First-principles data

orthorhombic Mo-Pd compound Mo5Pd in Cmmm, using the Nb5Pd cell parameters; optPBE-vdW; density of states N(E) averaged over approximately EF ± 0.2 eV 1.096 states/eV per atom